interstitial oxygen close to the interface of m-HfO2(001) with amorphous SiO2, 5.1 Å into the monoclinic HfO2 from interface 2, bonded to 3 Hf + 1 O at charge +2, bonded to 3 Hf at charge -2
functional: HISS
remark: one site in one model; a metastable level in HSE06; not converged with the cell's size; the same calculation in HSE06 missed its lab check
thermodynamic transition level ε(+2/+1) referenced to the valence band maximum of monoclinic HfO2: 1.87 eV